First-principles data

Formula; Space group; System; Theory; Density of states N(E) averaged over approximately E_F ± 0.2 eV [states/eV per atom]
Zr2PdAl3; P63/mmc; (10-10) surface, 9.2 Å film; HSE06; 0.718